Computed values

Crystal & Space group & Functional & Result \\
\hline
Ni3Rh2Pt3 & Immm & r2SCAN + spin-orbit coupling & m_orb(Rh) for M ∥ a 0.060 μ_B; orbital magnetic moment of rhodium with spins along the b axis 0.058 μ_B \\
AcMnO2S & Cmcm & r2SCAN + spin-orbit coupling & orbital magnetic moment of manganese with spins along [−0.05 1 0] -0.018 μ_B; orbital magnetic moment of manganese with spins along [1 0.01 0] 0.000 μ_B \\
SrMnO2I & Cmcm & r2SCAN + spin-orbit coupling & orbital magnetic moment of manganese with spins along the b axis -0.016 μ_B; orbital moment μL of Mn for spins parallel to the c axis 0.000 μ_B; orbital moment μL of I for spins parallel to the c axis 0.005 μ_B \\
FeNi5Pd6 & P2/m & r2SCAN + spin-orbit coupling & orbital magnetic moment of iron with spins along [1 0 −0.06] 0.056 μ_B; orbital magnetic moment of iron with spins along the b axis 0.058 μ_B \\
Co5Pt4 & I4/mmm & r2SCAN + spin-orbit coupling & orbital moment μL of Pt for spins parallel to the c axis 0.092 μ_B; m_orb(Pt) for M ∥ a 0.090 μ_B \\
VP4 & C2/m & r2SCAN + spin-orbit coupling & orbital magnetic moment of vanadium with spins along [1 0 −0.40] -0.006 μ_B \\
Co2Ir & C2/m & r2SCAN + spin-orbit coupling & orbital magnetic moment of iridium with spins along [−0.91 0 1] 0.112 μ_B; orbital magnetic moment of iridium with spins along the b axis 0.129 μ_B \\
RhPd2Pt9 & P4/mmm & r2SCAN + spin-orbit coupling & orbital moment μL of Rh for spins parallel to the c axis 0.005 μ_B; orbital moment μL of Pd for spins parallel to the c axis -0.012 μ_B; m_orb(Rh) for M ∥ a 0.026 μ_B; m_orb(Pd) for M ∥ a -0.020 μ_B \\
Cr2Ni6Ru & C2/m & r2SCAN + spin-orbit coupling & orbital magnetic moment of ruthenium with spins along the b axis 0.044 μ_B; orbital magnetic moment of ruthenium with spins along [0.11 0 1] 0.046 μ_B \\
Mn2Ni9In & P4/mmm & r2SCAN + spin-orbit coupling & orbital moment μL of Mn for spins parallel to the c axis 0.013 μ_B; m_orb(Mn) for M ∥ a 0.013 μ_B \\
Sc2Co7 & C2/m & r2SCAN + spin-orbit coupling & Sc orbital moment for magnetization along [1 0 −4] -0.025 μ_B; orbital magnetic moment of scandium with spins along the b axis -0.016 μ_B \\
RuPd3Pt12 & P4/mmm & r2SCAN + spin-orbit coupling & orbital moment μL of Ru for spins parallel to the c axis 0.095 μ_B; Ru orbital moment for magnetization along [110] 0.114 μ_B \\